Computed values

layered hexagonal (held flat) AlN with Ca on 8.33% of the cation sites and Zr on 8.33% of the cation sites, clamped to the wurtzite phase's (0001) plane at -3% biaxial strain, one quasi-random Al40Ca4Zr4N48 cell by HSE06 on r²SCAN+rVV10 geometries (remark: not checked against measurements) -> E$_{VBM}$ − E$_{VBM}$(wurtzite film), aligned at the anions 0.26 eV, bottom of the conduction band relative to that in the wurtzite film after aligning at the anion sites 0.33 eV
GaN with 16.7% cation-site In doping in the layered-hexagonal (h-BN-type) phase, layers held planar, on a wurtzite-phase (0001) template at +2% epitaxial strain, single quasirandom Ga$_{40}$In$_8$N$_{48}$ supercell by HSE06 on r²SCAN+rVV10 geometries (remark: not checked against measurements) -> E$_{VBM}$ − E$_{VBM}$(wurtzite film), aligned at the anions 0.20 eV, bottom of the conduction band relative to that in the wurtzite film after aligning at the anion sites 0.27 eV
layered hexagonal (held flat) AlN with Mg on 16.7% of the cation sites and Hf on 16.7% of the cation sites, clamped to the wurtzite phase's (0001) plane at -2% biaxial strain, one quasi-random Al32Mg8Hf8N48 cell by HSE06 on r²SCAN+rVV10 geometries (remark: not checked against measurements) -> E$_{VBM}$ − E$_{VBM}$(wurtzite film), aligned at the anions 0.87 eV, bottom of the conduction band relative to that in the wurtzite film after aligning at the anion sites -0.48 eV